Simulation summary

Ge3 Mn1 S2 Se2 (Imm2, no. 44), (001)-plane biaxial strain: +3% | LDA | maximum spin magnetic moment on a single atom: 4.734 Bohr magnetons
Ga1 In1 N1 Sb1 (Pmm2, no. 25) | GGA-PBEsol | formation energy per atom: 0.07 eV per atom
SrCaAsI (Pmm2), +1% biaxial strain in the (001) plane | r²SCAN | lattice parameter along the a axis: 4.934 Å | cell length b: 5.028 Å | c: 7.228 Å | density: 3.051 g/cm^3 | nearest-neighbor distance averaged over all atoms: 2.951 Å | shortest Ca nearest-neighbour distance: 2.800 Å
SnPbO2 (Cmc21) | rev-vdW-DF2 | atomic volume: 18.2 A^3/atom
intermetallic LiIrAl2 (Fm-3m, no. 225) | PET-OMat-S (machine-learned potential) | aggregate compressional wave velocity VP: 5.319 km s⁻¹ | transverse acoustic velocity vT in polycrystalline form: 2.819 km s⁻¹ | Debye temperature ΘD from the average sound velocity: 391.6 K
Ge1 Li5 P3 (C2/c, no. 15) | PET-OMat-S (machine-learned potential) | formation energy per atom: -0.54 eV per atom
Co2HfSi2 (cobalt hafnium silicide) (I4/mmm, no. 139), (001)-plane biaxial strain: +0.8% | GGA-PBE | density of states N(E) averaged over approximately EF ± 0.2 eV: 0.569 states/eV per atom | elastic strain energy: 1.885 meV/atom | mean in-plane stress σ∥ (positive = tensile): 2.490 GPa
antimony (P63/mmc, no. 194) | PBE+D3(BJ) | G_VRH: 21.44 GPa | polycrystalline Young's modulus (Hill): 57.11 GPa | structural energy difference relative to the R-3m form: 135.8 meV/atom | Hill-averaged Poisson ratio: 0.332 | aggregate compressional wave velocity VP: 3.472 km s⁻¹ | transverse acoustic velocity vT in polycrystalline form: 1.743 km s⁻¹ [experiment: Sb (R-3m): Young's modulus 77.9 GPa (as-cast), Poisson's ratio 0.33 (293 K), longitudinal speed of sound 3.4 km/s (solid, probably near melting point); Sb (trigonal, R-3m): shear modulus 20 GPa; Sb (α-As type, R-3m): transverse speed of sound 1800 m/s, or 1.8 km/s]
Sn2SSe (R-3m), on the lattice of Pb2SSe | GGA-PBE | G_VRH: 26.01 GPa | polycrystalline Young's modulus (Hill): 63.04 GPa | C11: 69.02 GPa | C12: 17.57 GPa | C13: 22.95 GPa | C33: 62.98 GPa
WTa2N3 (tungsten tantalum nitride) (P-6m2, no. 187), with the lattice vectors of WMo2N3 | rSCAN | density of states N(E) averaged over approximately EF ± 0.2 eV: 0.327 states/eV per atom
Al2 N1 P1 (P3m1, no. 156), (0001)-plane biaxial strain: +1% | GGA-PBEsol (remark: without LO-TO splitting) | highest Γ-point phonon frequency: 642 cm⁻¹
HfGeO4 (I41/a), +3% biaxial strain in the (001) plane, other dimensions held | rev-vdW-DF2 | calculated bandgap energy: 3.77 eV
hexagonal Li3P (P63/mmc), +1% biaxial strain in the (11-20) plane | r²SCAN | calculated bandgap energy: 1.10 eV
Cd1 Hg1 Se1 Te1 (R3m, no. 160), (0001)-plane biaxial strain: +3% | PET-MAD-S 1.6 (machine-learned potential) | lowest ω_opt(Γ) (< 0 if imaginary): 21.94 cm⁻¹
CsLiAu2Cl6 (cesium lithium gold chloride) (I-4m2, no. 119) | r²SCAN | CBM effective mass: 0.17 m_e
Hf4Se3S5 (Cm), Cm order with 58% unlike pairs | PBE+D3(BJ) | atomic volume: 22.6 A^3/atom